Computed values

cubic Ta₃Ti in Fm-3m, #225 / LDA / density of states within about 0.4 eV of the Fermi energy: 1.512 states/eV per atom / mixing enthalpy (reference states: Ta and Ti, both in space group Im-3m): 17.78 meV/atom
tetragonal ordered PtGe₀.₅Si₀.₅ in P4mm, #99 / MACE-MPA-0 (machine-learned potential) / lowest Γ-point phonon frequency excluding acoustic modes (imaginary reported as negative): 75.04 cm-1
tetragonal ditungsten boride in I4/mcm, #140, (101) face, 5.4 Å film / PBE / electron work function: 4.28 eV
monoclinic ordered In₀.₂₅Ga₀.₇₅Se in Pm, #6 / HSE06+D3(BJ) / theoretical VBM–CBM gap: 1.39 eV
orthorhombic niobium subcarbide in Pnma, #62, neutral Vac_C center, 24-atom cell / PBEsol / density of states within about 0.4 eV of the Fermi energy: 0.601 states/eV per atom
tetragonal YOCl in P4/nmm, (100) surface, 3.9 Å film / PBEsol / EA: 1.89 eV
elemental silver, (111)-oriented slab, about 7 Å thick, with Co for the outermost Ag / PBE / electron work function: 4.79 eV
PtPdSe₂TeS, freestanding sheet / PBE0@PBE (remark: doubtful) / EA: 3.57 eV
rhombohedral ordered AlP₀.₂₅As₀.₅Sb₀.₂₅ in R3m, #160, (11-20) face, 6.1 Å film / MACE-MPA-0 (machine-learned potential) / specific surface energy: 0.59 J m-2
rhombohedral GaAlB₃N₅ in R3m, #160, O_N center (site 3 of 5), 5% O / PBEsol (remark: doubtful) / highest spin moment of any atom: 0.293 Bohr magnetons
monoclinic ordered CdAl₀.₅Ga₁.₅Se₄ in C2, #5 / r2SCAN / mean bond length at the Ga site for 4-fold coordination: 2.422 angstrom / mean bond length at the Al site for 4-fold coordination: 2.401 angstrom
HfTiO4 in P21212, (010) surface, 7.6 Å film / rSCAN / ionization potential (IP): 6.85 eV
monoclinic MgP₂TiS₆ in C2, #5 / PBE+D3(BJ) (remark: not the ground state) / formation energy from the elements: -0.81 eV per atom
monoclinic zirconium(IV) chloride in P2/c, #13 / PBE+D3(BJ) / total (electronic + ionic) dielectric constant: 6.0
PtNiZn₂, (110)-oriented slab, about 9 Å thick ({101} on the underlying tetragonal axes), with Co for the outermost Ni / PBEsol / density of states within about 0.2 eV of the Fermi energy: 0.745 states/eV per atom / electron spin polarization in an energy window around EF: -52.03 % / highest spin moment of any atom: 1.235 Bohr magnetons
WGe2 in I4/mmm, (001) surface, 8.3 Å film / rVV10 / electron work function: 4.71 eV